Formula; Space group; Case; Functional; Remark; Result
c-elemental silicon; -; Se_Si, charge +1, spin 1/2, about Td symmetry, nucleus: Si with 4 Si at 2.36 Å, 5.83 Å from the atom with the most spin, mean of 12 alike; r2SCAN on HSE06 geometries; -; site spin magnetisation (Voronoi-cell integration) 0.006 electrons
α-quartz SiO2; P3221; B on Si's site next to Mg on Si's site, charge -2, spin 1/2, about C1 symmetry, nucleus: Si with 4 O at 1.59 to 1.62 Å, 3.48 Å from the atom with the most spin; PBEsol on HSE06 geometries; -; site spin magnetisation (Voronoi-cell integration) 0.002 electrons
zincblende Si₀.₅Ge₀.₅; F4̄3m; Siᵢ, an ordered alloy, charge -1, spin 1/2, about C1 symmetry, nucleus: Ge with 2 Ge at 2.39 to 2.59 Å and 2 Si at 2.53 to 2.55 Å, part of the defect and with the most spin; DD-PBE0 on HSE06 geometries; "the state is in doubt; probably depends on the cell's size"; site spin magnetisation (Voronoi-cell integration) 0.128 electrons
monoclinic zirconium oxide; P2₁/c; Cu_Zr, charge -2, spin 1/2, about C1 symmetry, nucleus: Zr with 7 O at 1.99 to 2.29 Å, 3.75 Å from the atom with the most spin; HSE06 hybrid DFT; -; "site spin magnetisation (Voronoi-cell integration) 0.005 electrons; s-projected spin magnetization within the atom's PAW sphere 0.001 electrons; d contribution to the site's PAW-sphere spin magnetisation 0.005 electrons"